Calculated properties

diamond cubic silicon (Fd-3m), zinc–sulfur complex (Zn_Si–S_Si); r2SCAN meta-GGA; lowest energy found relative to the nearest pair (charge 0, 3.85 Å apart) 1.21 eV; lowest energy found relative to the nearest pair (charge 0, 4.52 Å apart) 1.47 eV; lowest energy found relative to the nearest pair (charge 0, 5.45 Å apart) 1.62 eV
Ga₃Pd₂Y (P6/mmm), (0001) face, half a plane of Ga termination above YPd₂; r2SCAN meta-GGA; surface energy 1.67 J/m2
SiSeS (C2/m), (001) face, Se termination above S; r2SCAN+rVV10; surface energy 0.12 J/m2
AlAu₂Y₃ (P4/mmm), (103) face, AlAu2Y3 termination above AlAu2Y3; r2SCAN meta-GGA; tensile surface stress averaged over directions 1.5 N/m
CuGa₀.₃₇₅B₀.₆₂₅Se₂ (I-42d), random solid solution; r2SCAN meta-GGA; mixing energy 26.0 meV/atom; interaction parameter 0.444 eV per shared site; density 5.66 g/cm³; volume above Vegard's law 0.0 %
hafnium oxide (Pca2₁), strontium–magnesium complex (Sr_Hf–Mg_Hf); HSE06 hybrid DFT (remark: shallow levels aren't counted); lowest stable charge -4 e
MoSmO₄F (P2₁/c), (010) face, O termination above O, from the bulk band edges; HSE06 hybrid DFT (remark: 4f levels left out); ionization energy 9.89 eV
BaIn4 (I4/mmm), dilute Cu solute; r2SCAN meta-GGA (remark: it replaces In; with a chemical potential of -0.3 eV for the replaced atom); heat of solution from its element 0.07 eV